ωB97X-D3(BJ) predicts that gaseous ZrF2(OH)2 (name: difluorodihydroxozirconium) has a Zr–F interatomic distance (central atom to ligand) of 1.918 angstrom, a Zr–O interatomic distance (central atom to ligand) of 1.915 angstrom, a θ_F-Zr-F of 109 degrees, a F-Zr-O bond angle of 109 degrees and a θ_O-Zr-O of 112 degrees.

r²SCAN gives an O atom (bonded to 3 In and 1 Zn; 2.82 Å from the defect) at an O vacancy holding one H (charge +1; as H on metal; the missing O was bonded to 3 In; nearest metals In at 2.1 Å, In at 2.3 Å, In at 2.5 Å, In at 3.1 Å and In at 3.2 Å) in amorphous In-Zn mixed oxide with a molar In-to-Zn ratio of 5:1 (remark: not checked against measurements; a learned potential made the glass; without the cell's charged background, about 0.2 eV higher per unit of positive charge; with the core hole its sign may differ) an O 1s binding energy shift without final-state effects, relative to the O average in the defect-free film of 0.38 eV and a change in the atom's initial-state O 1s binding energy on introducing the defect of 0.05 eV.

r2SCAN+rVV10 predicts that Ruddlesden-Popper Ca3Sn2O7 (stress-free, space group Cmc21, the ideal Ruddlesden-Popper cell's axes a ≤ b) (remark: not checked against measurements) has an average M–X–M angle between connected octahedra of 146.7 degrees and a maximum angular distortion of the unit cell from 90° of 1.7 degrees.

LAK on r2SCAN geometries gives an O atom (bonded to 2 In and 2 Zn at 2.00 to 2.34 Å) in amorphous In-Zn mixed oxide with a molar In-to-Zn ratio of 1:3 (defect-free quenched configuration #4) (remark: such values missed their lab check; a learned potential made the glass) a C_Q (e²qQ/h) of ¹⁷O of -1.35 MHz.

r2SCAN+SOC predicts that hexagonal Zr2Ni12P7 (P-6, hexagonal) (relaxed using the r2SCAN functional) has a ρ₀λ product along a (constant mean free path approximation) of 59.5 ×10⁻¹⁶ Ω m², a resistivity–mean free path product for transport along c, constant-λ approximation of 23.6 ×10⁻¹⁶ Ω m² and a constant-mean-free-path ρλ (harmonic mean over the three principal axes) of 39.5 ×10⁻¹⁶ Ω m².

B2GP-PLYP-D3(BJ)//ωB97X-D3(BJ) gives H⁺ fragment ion production via e⁻ + AlH(OH)2 → Al(OH)2 + H⁺ + 2e⁻ in the gas phase (remark: not checked against measurements) a thermochemical threshold at 0 K of 17.16 eV.

r2SCAN on HSE06 geometries gives C on O's site next to a vacancy of O in monoclinic HfO2 (P21/c) (charge -1, spin 1/2, on the O site with 4 Hf at a mean 2.20 Å and the O site with 3 Hf at a mean 2.08 Å, about C1 symmetry) a spin population summed over all C atoms of 0.06 electrons, a spin population summed over all Hf atoms of 0.66 electrons and a spin population summed over all O atoms of 0.28 electrons.

rev-vdW-DF2 gives an ordered monolayer of the carboxylic acid C5H10O2 (R-COOH → RCOO* + ½ H2, R = butyl) on pristine (0001) facet of Ru (molecules packed at 5.29 per nm², 1 to a cell) a count of tail torsion angles in the gauche state of 0 per cell, a mean molecule–substrate bond count of 2 per molecule and a bond length ⟨r(O_mol–Ru_surf)⟩ of 2.10 angstrom.

PBE0-D3(BJ)//ωB97X-D3(BJ) gives dissociative electron attachment to gas-phase TiCl4(AsH3) yielding Cl⁻ and TiCl3(AsH3) (remark: not checked against measurements) a thermochemical threshold at 0 K of -0.21 eV.

r2SCAN+rVV10 predicts that the reaction Zn-O + H2O → Zn-OH + H-O of one molecule with one Zn-O bond in InGaZnO4 (amorphous) (at one 1.99 Å bond picked for a low product, with the attacked Zn bonded to 4 O, and the leaving O to 1 Ga, 1 Zn and 1 In at angles of 100° and 116° to the bond, in the product) (remark: a learned potential made the glass; other bonds change too; the molecule falls apart with no barrier) has a distance of the departing oxygen atom from the attacked zinc atom of 3.63 angstrom, a distance between the attacked Zn and the O of the molecule of 1.96 angstrom, a distance between the attacking molecule's oxygen and the transferring hydrogen of 1.51 angstrom and a distance between the leaving-group oxygen and the transferring hydrogen of 1.01 angstrom.

HSE predicts that free-standing single layer of 1T-HfSe2 with one adsorbed fluorine atom (remark: such sites, shapes and spins missed their lab check) has a net spin magnetic moment (q = -1) of 0.0 Bohr magnetons, a distance from F to the nearest Hf atom, charge state q = -1 of 1.92 angstrom, an elevation of the fluorine atom above the sheet's outer plane of atoms with charge -1 of 1.16 angstrom and a q_Bader(F), charge state -1 of -0.72 e.

r2SCAN+rVV10 gives the reaction SiH2CH3* → SiH* + CH4(g) (elimination from an adsorbed fragment; the group's CH3 leaves with one of its own H atoms) at the two atoms of one dimer (Ge-SiH2CH3 and Ge-H) on otherwise H-terminated Ge(001)-(2×1) (2.56 nm² surface cell) (remark: not checked against measurements) a reaction energy including product desorption of 1.77 eV, a surface reaction energy excluding product desorption of 1.61 eV and an energy cost of desorbing the gaseous product from the surface of 0.16 eV.

r2SCAN-D4/SMD//B3LYP-D4 predicts that the aqueous cleavage of the Ge-H bond of GeH(GeH3)2-H (a cluster model of germanium) by OH⁻ with N(CH3)4⁺ (reactants plus 3 explicit H2O, preformed etchant complex conc. 1 M, direct non-adduct route) (remark: this method missed its lab check; the change with temperature is unreliable; rough, as its top isn't a saddle; ωB97M-V's barriers for Ge and SiGe are far above those from measured etch rates) has a per-bond log10 TST rate (rate in s⁻¹) for 1 M preassociated etchant at T = 80 °C of -5.7.

ωB97M-V//ωB97X-D3(BJ) predicts that the gas-phase dissociative ionization e⁻ + C2F5CH=CH2 → CH2CHCF2 + CF3⁺ + 2 e⁻ (parent molecule: 3,3,4,4,4-pentafluoro-1-butene) has a thermochemical threshold at 0 K of 12.52 eV.

harmonic transition-state theory on r2SCAN+rVV10//rev-vdW-DF2 gives the surface reaction SiHF_ads → SiF_ads + H_ads on single-crystal W(110) (remark: the same calculation in rev-vdW-DF2 missed its lab check on barriers) a log10 k_f(200 °C) in s⁻¹ of 13.0, a log10 k_f(300 °C) in s⁻¹ of 13.0, a log10 k_f(400 °C) in s⁻¹ of 13.0 and a base-10 logarithm of the per-site reverse rate constant in s⁻¹ at 300 °C and unit coverages of 8.6.

LAK on r2SCAN geometries gives an O atom (bonded to 1 In and 3 Zn; 3.93 Å from the defect) at an O vacancy (charge 0; the missing O was bonded to 2 In and 3 Zn; nearest metals Zn at 2.0 Å, In at 2.0 Å, Zn at 2.1 Å, In at 2.2 Å and Zn at 2.5 Å) in amorphous In-Zn mixed oxide with a molar In-to-Zn ratio of 1:2 (remark: such values missed their lab check; a learned potential made the glass; it may ionize in a larger cell) a C_Q (e²qQ/h) of ¹⁷O of 2.06 MHz.

PBE0-D3(BJ)//ωB97X-D3(BJ) predicts that dissociative electron attachment to gas-phase IrF2(NH2) producing IrF2⁻ and NH2 (remark: not checked against measurements) has a thermochemical threshold at 0 K of 0.09 eV.

r2SCAN-D4//ωB97X-D3(BJ) predicts that the gas-phase dissociative electron attachment e⁻ + CF3CH=CHF → CHFCHCF2⁻ + F (parent molecule: (E)-1,3,3,3-tetrafluoropropene) (remark: not checked against measurements) has a thermochemical threshold at 0 K of 4.10 eV.

ωB97M-V//ωB97X-D3(BJ) predicts that gaseous NiOCl (name: chlorooxonickel) has a Ni 3d character of the excess-electron orbital in the relaxed anion of 68 %, a Ni 4s character of the excess-electron orbital in the relaxed anion of 22 %, an O 2p character of the excess-electron orbital in the relaxed anion of 9 % and a √⟨r²⟩ of the excess-electron orbital at the anion's equilibrium structure of 1.1 angstrom.

B2GP-PLYP-D3(BJ)//ωB97X-D3(BJ) gives gaseous Cu(CNMe) (name: (methyl isocyanide)copper) (remark: not checked against measurements) a vertical ionization energy of 5.45 eV, an adiabatic ionization potential of 5.43 eV, an adiabatic electron affinity EA_ad (anion fragments into a weakly bound complex) of 0.75 eV and a vertical detachment energy (VDE) of the anion as a loosely bound fragment complex of 1.51 eV.

optB88-vdW//rev-vdW-DF2 predicts that the reaction Ni(Me-amd)2(g) + 2 Al(CH3)3(g) → Ni(s) + 2 Al(Me-amd)(CH3)2(g) + 1/3 C2H2(g) + 4/3 CH4(g) (Me-amd: N,N'-dimethylacetamidinate) (remark: this method missed its lab check, putting depositions too far uphill) has a reaction energy without zero-point or thermal corrections of -3.79 eV, a reaction free energy at 200 °C with each gas at 1 bar of -3.97 eV, a reaction free energy at 300 °C with each gas at 1 bar of -4.01 eV and a reaction free energy at 400 °C with each gas at 1 bar of -4.06 eV.

HSE predicts that an Au substitutional on In in ZB InP (in the q = -2 charge state) has an Au–P distance to the 4 nearest P neighbors of 2.46 angstrom and a longitudinal force constant Φ_L(Au–P) for the 4 P atoms nearest to Au of 3.2 eV/Å².

r2SCAN-D4//ωB97X-D3(BJ) gives the gas-phase dissociation HfF4(NH3) → HfF4 + NH3 (remark: not checked against measurements) a bond cleavage energy at 0 K of 1.00 eV.

r2SCAN-D4//ωB97X-D3(BJ) predicts that gaseous GeFCl2 (name: dichlorofluorogermyl radical) (remark: not checked against measurements) has a vertical ionization energy of 10.09 eV, an adiabatic ionization potential of 8.99 eV, an electron affinity at the fixed neutral geometry of 2.77 eV, an adiabatic electron affinity E_ea of 3.69 eV and an E(neutral) − E(anion) at the anion's equilibrium geometry of 4.28 eV.

r2SCAN+rVV10 gives an O atom (bonded to H and C; accepting an H bond from N, donating an H bond to O) of intact adsorbed hexafluoroacetylacetone (enol) on β-Si3N4(0001) with 6.0 NH2 and 6.0 NH per nm² (coverage 0.67 per nm²) (remark: at best metastable, as a reacted form is lower) an O-H bond distance of 1.04 angstrom, an O-C bond distance of 1.37 angstrom, a H···A hydrogen-bond length (accepted from N) of 2.26 angstrom, a donated H-bond length (H···O) of 1.47 angstrom and a height above the topmost non-hydrogen atom of the adsorbate-free surface of 1.7 angstrom.

r2SCAN-D4//PBE0-D3(BJ) predicts that the gas-phase reaction TaH3Cp2 → TaH2Cp2 + H (remark: not checked against measurements) has a molar enthalpy of reaction at 298 K of 263.8 kJ/mol.

r²SCAN gives V_Ru in a-Ru50Zr50 (average over sites) (remark: not checked against measurements; a learned potential made the glass; sites were chosen for an easy hop of the host's atom) a formation energy referenced to bulk Ru of 0.97 eV.

LAK + Landauer transport predicts that the fcc Al(111)/Al(111) interface with 8 × 10¹⁴ N atoms/cm² between the two sides (bottom layer named first, in-plane close-packed rows parallel, upper lead aligned with lower lead) (remark: the same calculation in r2SCAN missed its lab check on sharp joins of pure metals; an idealized interface) has a resistance-area product of 0.922 fΩ m², an average electron reflection coefficient of 55.9 % and a conductance per area from the Landauer formula of 0.6059 ×10¹⁵ S/m².

transition-state theory with Eckart tunneling on ωB97M-V//ωB97X-D3(BJ) gives the gas-phase reaction between MoO2F2 and H2 yielding the addition product Mo(OH)2F2 (remark: not checked against measurements; needs a change of spin, so may be far slower; may be far slower at low pressure; a path in another spin may be far faster) a log₁₀ reaction probability per collision (100 °C, singlet surface, high-pressure limit) of -30.9, a log₁₀ reaction probability per collision (200 °C, singlet surface, high-pressure limit) of -25.9, a log₁₀ reaction probability per collision (300 °C, singlet surface, high-pressure limit) of -22.3 and a log₁₀ reaction probability per collision (400 °C, singlet surface, high-pressure limit) of -19.6.

r²SCAN predicts that rhombohedral Al2O3 (R-3c, rhombohedral) (corundum lattice, loaded perpendicular to (10-10) at constant lateral cell dimensions) has a length of the most stretched Al–O bond at 0% tensile strain of 1.967 angstrom, a length of the most stretched Al–O bond at 1.2% tensile strain of 1.984 angstrom, a length of the most stretched Al–O bond at 3% tensile strain of 2.011 angstrom, a length of the most stretched Al–O bond at 6% tensile strain of 2.064 angstrom, a length of the most stretched Al–O bond at 9% tensile strain of 2.122 angstrom and a length of the most stretched Al–O bond at 12% tensile strain of 2.230 angstrom.

r2SCAN with HSE06 band edges predicts that an As substitutional on Zr in baddeleyite (ZrO2) (remark: such peaks were too low in GaN; this method missed its lab check on levels) has a vertical emission energy for radiative hole capture by the 0 state of 1.00 eV.

ωB97X-D3(BJ) gives gaseous NH2F⁻ (doublet, in loosely held pieces, anion of: fluoroamine) a N-H distance (min.) of 1.029 angstrom and a N–F distance of 2.639 angstrom.